Calculated properties

When V7Ru8Ga7 (space group Cmmm) is calculated with DFT-LDA, the volume is 13.1 Å³ per atom. We ran r2SCAN+rVV10 on selenium disulfide (SeS2) (space group C2) and found that its bulk modulus is 18 GPa. We ran r2SCAN meta-GGA on Sc3InZr2N6 (space group P-3m1) and found that its formation energy is -1.72 eV per atom. We ran r2SCAN+rVV10 on Pr3NiTe (space group P21/m) (remark: another defect is cheaper) and found that its energy of the cheapest swap of two unlike atoms is 1.63 eV. We ran r2SCAN meta-GGA on Rb2HfO3 (space group Cmcm) and found that its formation energy is -2.70 eV per atom. We ran r2SCAN meta-GGA on the (001) K2NiF4-type distrontium ruthenate surface (remark: on (001), next to O and Sr) and found that its barrier to splitting adsorbed H2 in r2SCAN is 0.27 eV, its barrier to splitting gaseous H2 in r2SCAN is 0.1 eV, its energy of H2's fragments side by side in r2SCAN is 0.09 eV and its transition-state energy for splitting H2 in r2SCAN is 0.10 eV. We ran r2SCAN+D4 on B2TeO6 (space group P21/c) and found that its net magnetic moment is 0.00 μB per atom. We ran r2SCAN meta-GGA on Ge2Ir4O3 (space group P-1) (without spin polarization) and found that its density is 12.29 g/cm³, its cohesive energy is 5.75 eV/atom and its states at Fermi level is 0.425 per eV per atom. We ran r2SCAN meta-GGA on Cs16K2Ti4O17 (space group P-1) and found that its shear modulus is 9 GPa and its Young's modulus is 23 GPa. When Li2RhAs (space group F-43m) is calculated with r2SCAN+rVV10, the shear modulus is 38 GPa and the Young's modulus is 101 GPa. We ran HSE06+D3 on ordered Hg0.5Cd0.5Te0.5Se0.5 (space group R3m) and found that its volume is 30.6 Å³ per atom. When Hf9Si8N16 (space group C2/m) is calculated with DFT (PBEsol), the shear modulus is 83 GPa and the Young's modulus is 214 GPa. When Li2FeO2 (space group C2/m) is calculated with HSE06 hybrid DFT, the calculated least direct gap is 2.96 eV, the density is 3.78 g/cm³ and the energy above competing phases is 73 meV/atom. We ran r2SCAN+rVV10 on Zn2In2Se5 (space group P-3m1) (without spin polarization) and found that its density is 5.47 g/cm³, its cohesive energy is 3.11 eV/atom and its states at Fermi level is 0.367 per eV per atom. In the lab, BaSnO3 (Pm-3m) shows a density of 7.24 g/cm³ (cubic, 298 K). We ran r2SCAN meta-GGA on cubic barium tin oxide (space group Pm-3m) and found that its density is 7.16 g/cm³, its energy above competing phases is -36 meV/atom and its cohesive energy is 5.23 eV/atom. When GaTiO3F (space group P42/m) is calculated with r2SCAN meta-GGA, the density is 4.91 g/cm³, the energy above competing phases is 19 meV/atom and the cohesive energy is 5.69 eV/atom. We ran r2SCAN meta-GGA on Ni2Cu5Sn4Sb4 (space group P-3m1) and found that its energy above competing phases is 47 meV/atom and its states at Fermi level is 0.39 per eV per atom. When Ca4Ni11FeO16 (space group P1) is calculated with r2SCAN+U, the bulk modulus is 172 GPa. We ran r2SCAN meta-GGA on W4Si8N16F (space group P-6m2) and found that its formation energy is -1.12 eV per atom. We ran r2SCAN meta-GGA on Hf3Ti5Al (space group P-62c) and found that its bulk modulus is 109 GPa. When ordered TiSe1.5S0.5 (space group R-3m) is calculated with r2SCAN meta-GGA, the density is 4.62 g/cm³, the energy above competing phases is 24 meV/atom, the cohesive energy is 4.64 eV/atom and the states at Fermi level is 0.04 per eV per atom. We ran RPBE on the (101) Tc2P surface (space group Pnma) and found that its adsorption energy of H by RPBE is -0.58 eV, its adsorption energy of OH by RPBE is -0.47 eV and its adsorption energy of H less that of OH by RPBE is -0.11 eV. We ran r2SCAN meta-GGA on the (010) Li2Ba2CdTe2SeF2 surface (space group Imm2) and found that its surface energy is 0.48 J/m². When phosphorus at the sulfur position (PS) in LiMgCdAlS4 (space group Pc) is calculated with the study of a defect (r2SCAN+rVV10, along one configuration coordinate), the room-temperature width of the acceptor's emission band is 0.48 eV and the defect's Huang-Rhys factor is 18.5.